trigonal Sb2GaAs3 (P3m1, #156) | PW91 | density of states within about 0.2 eV of the Fermi level: 0.218 states/eV per atom
tetragonal Ti2Ag (I4/mmm, #139), under biaxial strain of +1% in the (001) plane | DFT (r2SCAN) | density of states within about 0.2 eV of the Fermi level: 0.518 states/eV per atom | mean Fermi velocity: 4.017 10⁵ m/s | energy relative to the unstrained cell: 0.767 meV/atom | mean in-plane stress, positive in tension: 0.819 GPa
HfMoSe2Te2, freestanding sheet | DFT (PBEsol) | density of states within about 0.2 eV of the Fermi level: 0.583 states/eV per atom
ReSeTe (P-6m2) | DFT (LDA) | density of states within about 0.2 eV of the Fermi level: 0.978 states/eV per atom
cubic PtAg3 (Pm-3m, #221) | DFT (PBEsol) | density of states within about 0.2 eV of the Fermi level: 0.336 states/eV per atom | mean Fermi velocity: 8.525 10⁵ m/s
rhombohedral TaZrCN (R3m, #160) | DFT (PBE) | density of states within about 0.2 eV of the Fermi level: 0.291 states/eV per atom | mean Fermi velocity: 7.812 10⁵ m/s
cubic TaRu3 (Pm-3m, #221) | DFT (PBE) | density of states within about 0.2 eV of the Fermi level: 1.150 states/eV per atom | mean Fermi velocity: 4.696 10⁵ m/s | shear modulus (Hill average): 130.5 GPa | Young's modulus (Hill average): 338.6 GPa | elastic constant C11: 393.8 GPa | elastic constant C12: 221.6 GPa
PdTa2S5Se, freestanding sheet, uniaxially strained by +3% along a shortest lattice vector, transverse dimensions unchanged | PW91 | density of states within about 0.2 eV of the Fermi level: 0.146 states/eV per atom
tetragonal MnFePd3Ni3 (P-4m2, #115) | DFT (PBEsol) | density of states within about 0.2 eV of the Fermi level: 0.722 states/eV per atom | spin polarisation near the Fermi level: -41.33 % | largest spin moment on one atom: 3.489 μB
Mo2Ta2Se3Te5, freestanding sheet, lattice fixed to that of Mo2V2Se3Te5 | PBE+D3(BJ) | density of states within about 0.2 eV of the Fermi level: 0.433 states/eV per atom
PbGeNAs (P3m1), on the lattice of PbTiNAs | DFT (r2SCAN) | density of states within about 0.2 eV of the Fermi level: 0.310 states/eV per atom | mean Fermi velocity: 9.430 10⁵ m/s
GeSiCSn (R3m), -1% uniaxial strain along [0001] | DFT (LDA) | density of states within about 0.2 eV of the Fermi level: 0.027 states/eV per atom | energy relative to the unstrained cell: 1.291 meV/atom | uniaxial stress, positive in tension: -2.379 GPa
orthorhombic PtPdSi2 (Pmn21, #31), under biaxial strain of +2% in the (010) plane | DFT (LDA) | density of states within about 0.2 eV of the Fermi level: 0.268 states/eV per atom | energy relative to the unstrained cell: 11.24 meV/atom | mean in-plane stress, positive in tension: 6.042 GPa
tetragonal Sr2FeVO6 (P4/mmm, #123) | DFT (PBEsol) | density of states within about 0.2 eV of the Fermi level: 0.268 states/eV per atom | spin polarisation near the Fermi level: -32.71 % | largest spin moment on one atom: 2.674 μB
orthorhombic WMoO5 (Amm2, #38) | revTPSS | density of states within about 0.2 eV of the Fermi level: 0.302 states/eV per atom
ZrCl, freestanding sheet, +1.6% in-plane biaxial strain | DFT (r2SCAN) (remark: doubtful) | density of states within about 0.2 eV of the Fermi level: 0.167 states/eV per atom
trigonal HfTiSe2Te2 (P3m1, #156), under biaxial strain of -0.5% in the (0001) plane | DFT (LDA) (remark: doubtful) | density of states within about 0.2 eV of the Fermi level: 0.303 states/eV per atom
cubic YO (F-43m, #216), under biaxial strain of +1% in the (110) plane | optB88-vdW | density of states within about 0.2 eV of the Fermi level: 0.774 states/eV per atom | mean Fermi velocity: 3.846 10⁵ m/s
monoclinic W2MoSi6 (C2/m, #12) | LAK (remark: doubtful) | density of states within about 0.2 eV of the Fermi level: 0.063 states/eV per atom
orthorhombic MoSi (Cmmm, #65) | rSCAN | density of states within about 0.2 eV of the Fermi level: 0.650 states/eV per atom
orthorhombic VMnNi6 (Pmm2, #25), under +4.5% shear between [010] and [100] | PW91 | density of states within about 0.2 eV of the Fermi level: 0.824 states/eV per atom | spin polarisation near the Fermi level: 0.33 % | largest spin moment on one atom: 2.917 μB
orthorhombic ZrTi2VSi4 (Pmmm, #47), under +4.5% shear between [100] and [010] | DFT (PBE) | density of states within about 0.2 eV of the Fermi level: 0.574 states/eV per atom
Si5C3Ge2 (I-4m2) | DFT (PBEsol) | density of states within about 0.2 eV of the Fermi level: 0.219 states/eV per atom
WC (P63mc) | PW91 | density of states within about 0.2 eV of the Fermi level: 0.252 states/eV per atom | mean Fermi velocity: 3.360 10⁵ m/s
Mn3Fe3Sn2N2 (P-4m2), +1.6% biaxial strain in the (100) plane, other dimensions held | DFT (PBEsol) | density of states within about 0.2 eV of the Fermi level: 0.869 states/eV per atom | spin polarisation near the Fermi level: -17.64 % | largest spin moment on one atom: 2.518 μB
FeB-type TiSi (Pnma), +1.5% uniaxial strain along [001] | DFT (r2SCAN) | density of states within about 0.2 eV of the Fermi level: 0.292 states/eV per atom
hexagonal WReS2Te2 (P-6m2, #187) | DFT (LDA) | density of states within about 0.2 eV of the Fermi level: 0.398 states/eV per atom
monoclinic Sn4GeSi3 (Pm, #6), under uniaxial strain of -3% in the [010] direction | DFT (r2SCAN) | density of states within about 0.2 eV of the Fermi level: 0.076 states/eV per atom
CoPt3GeSi3 (Pm), +2% biaxial strain in the (010) plane, other dimensions held | DFT (PBE) | density of states within about 0.2 eV of the Fermi level: 0.319 states/eV per atom | energy relative to the unstrained cell: 13.22 meV/atom | mean in-plane stress, positive in tension: 6.945 GPa
rock-salt TiN, under +5.4% shear between [110] and [001] | DFT (PBE) | density of states within about 0.2 eV of the Fermi level: 0.427 states/eV per atom | mean Fermi velocity: 6.893 10⁵ m/s | energy relative to the unstrained cell: 13.65 meV/atom | shear stress: 8.585 GPa
monoclinic HfTi3VN5 (Cm, #8), under biaxial strain of -1% in the (100) plane | DFT (PBE) | density of states within about 0.2 eV of the Fermi level: 0.441 states/eV per atom | energy relative to the unstrained cell: 3.407 meV/atom | mean in-plane stress, positive in tension: -5.320 GPa
orthorhombic MnFePdPt (Pmm2, #25) | DFT (r2SCAN) (remark: not the ground state) | density of states within about 0.2 eV of the Fermi level: 0.535 states/eV per atom | mean Fermi velocity: 4.990 10⁵ m/s | spin polarisation near the Fermi level: -49.43 % | largest spin moment on one atom: 3.955 μB